Q: What does r2SCAN with spin-orbit coupling give for Na2Hf2CBi2 in I4/mmm?
A: The energy gap at the r²SCAN level with spin–orbit interaction is 0.00 eV.

Task: estimate the r2SCAN+rVV10 result for tetragonal AlAgI$_{4}$ in I4$_{1}$/a.
Answer: magnetic moment per atom 0.00 μB/atom

Q: What does r2SCAN+rVV10 give for Cd3Se2Br2 in P-4m2?
A: The highest hole effective mass in any crystal direction is 2.77 m₀, the energy separation between the highest and second-highest valence bands at the VBM k-point is 0.00 eV, the minimum interband spacing to the next-higher band over near-edge electron states is 1.89 eV, the minimum VB1–VB2 splitting over states near the VBM is 0.00 eV and the mean conduction-band effective mass parallel to the layers is 0.18 m₀.

Q: What does DFT-r2SCAN give for orthorhombic AlInN$_{2}$ in Pna2$_{1}$?
A: The calculated band gap E$_{g}$ is 2.04 eV.
When Al0.5In0.5N (alloy, wurtzite, P63mc) is measured, the optical gap is 2.56 eV (film, sputtered on sapphire, degenerate n-type 10^20-10^21 cm-3, Burstein-Moss shifted).

Task: estimate the r2SCAN+rVV10 result for KGeI3 in P21.
Answer: calculated direct gap E$_{g}$^dir 2.31 eV

Q: What does DFT-HSE06 give for tetragonal Ta$_{3}$Mg$_{2}$RbO$_{10}$ in P4/mmm?
A: The magnetic moment per atom is 0.00 μB/atom.

Task: estimate the r2SCAN+rVV10 result for orthorhombic BiLi$_{2}$ in Cmcm.
Answer: formation enthalpy -0.52 eV atom⁻¹

Q: What does r2SCAN+rVV10 give for K4Li3Be3(BF4)F12 in P-43n?
A: The magnetic moment per atom is 0.00 μB/atom.

Task: estimate the DFT-r2SCAN result for Sr2BiScO6 in R-3.
Answer: calculated density 6.30 g cm⁻³, energy relative to the most stable decomposition products 7 meV/atom and E$_{coh}$ per atom 5.36 eV atom⁻¹

Task: estimate the DFT-r2SCAN result for orthorhombic GaAg$_{3}$ in Pmmn.
Answer: formation enthalpy 0.01 eV atom⁻¹

Task: estimate the r2SCAN+rVV10 result for cubic SrSb$_{4}$ in Im$\bar{3}$m.
Answer: calculated density 5.44 g cm⁻³, energy relative to the most stable decomposition products 658 meV/atom, E$_{coh}$ per atom 2.46 eV atom⁻¹ and N(E$_{F}$) 0.63 per eV per atom

Q: What does DFT-HSE06 give for triclinic LiBr$_{3}$·2H$_{2}$O in P1?
A: The calculated band gap E$_{g}$ is 3.37 eV.

Q: What does DFT-r2SCAN give for cubic TlCuPr$_{2}$ in Fm$\bar{3}$m?
A: The formation enthalpy is -0.26 eV atom⁻¹.

Task: estimate the DFT-r2SCAN result for tetragonal Co$_{2}$BaGeAs in I4mm.
Answer: highest magnetic moment on any atom 1.02 μ_B, saturation magnetic polarisation J$_{s}$ 0.00 T, modulus of the electron spin polarization P(E$_{F}$) 0.0 % and energy advantage of parallel spin alignment over the best alternative arrangement -29.8 meV per magnetic atom

Task: estimate the an independent-particle absorption spectrum (r2SCAN+rVV10, shifted to HSE06's gap) result for orthorhombic InOF in Pmn2$_{1}$.
Answer: Δn(589 nm) 0.079, refractive index at a wavelength of 589 nm 1.81 and calculated absorption onset relative to the band gap 0.14 eV

Task: estimate the DFT-HSE06 result for cubic MgLiAs in F$\bar{4}$3m.
Answer: calculated direct gap E$_{g}$^dir 2.50 eV, calculated density 3.01 g cm⁻³ and energy relative to the most stable decomposition products -86 meV/atom

Q: What does DFT-r2SCAN give for rhombohedral AcScO$_{3}$ in R$\bar{3}$c?
A: The calculated density is 7.67 g cm⁻³, the energy relative to the most stable decomposition products is 7 meV/atom and the E$_{coh}$ per atom is 7.03 eV atom⁻¹.

Q: What does r2SCAN+rVV10, averaged at 300 K give for orthorhombic AlGa$_{2}$InSb$_{4}$ in Pmn2$_{1}$?
A: The avg. m$_{h}$* is 0.31 m₀.

Q: What does r2SCAN+U give for cubic CoBaRbF$_{6}$ in F$\bar{4}$3m?
A: The formation enthalpy is -3.10 eV atom⁻¹.

Q: What does DFT-r2SCAN give for monoclinic Ti$_{2}$ThO$_{6}$ in C2/m?
A: The electronic contribution to the dielectric constant is 5.05, the lowest zone-center optical phonon frequency is 114 1/cm, the highest phonon frequency at Γ with the non-analytical term correction is 815 1/cm and the mean polar phonon frequency is 193 1/cm.

Task: estimate the r2SCAN+rVV10 result for tetragonal AgCs$_{2}$Cl$_{4}$ in I4/mmm.
Answer: smallest principal plasma frequency ħω_p 0.24 eV, solar absorptance α$_{s}$ (flat surface) 72 %, LSPR quality factor −ε′/ε″ (λ = 633 nm) 0.00, R at 633 nm 4 % and reflectivity difference ΔR between polarisations at λ = 633 nm 1 points

Q: What does r2SCAN+U give for rhombohedral CrInO$_{3}$ in R3c?
A: The magnetic moment per atom is 0.60 μB/atom.

Task: estimate the r2SCAN+rVV10 result for monoclinic CdAgTlSe$_{2}$ in P2/m.
Answer: volume per atom 26.4 A^3/atom

Task: estimate the PBEsol with the coupling to phonons result for tetragonal Ru$_{2}$RaSb$_{2}$ in I4/mmm.
Answer: electronic specific heat coefficient γ 4.64 mJ/(mol K²)